DFT results

- willemite-II Si3N4 in I-43d, neutral N vacancy, 28-atom cell, Si-rich: r2SCAN meta-GGA (remark: doubtful: it includes the strain energy of another functional's geometry) ΔE_f 3.85 eV
- ScNbCo2Sb2 in R3m, no. 160, point defect Hf_Sc, on 1 of 4 sublattice sites: DFT-LDA lattice constant a 4.171 angstrom, cell parameter along the c axis 20.41 angstrom, average bond length at the dopant site (10 nearest neighbors) 2.795 angstrom, relative variation of the volume per atom 0.107 %
- Cd2SeS in Pmn2_1, no. 31, (100) face, 4.3 Å thick film: HSE06@PBE theoretical band gap E_g 2.84 eV
- rock-salt MgS, (001) face, 7.8 Å thick film: AM05 theoretical band gap E_g 2.65 eV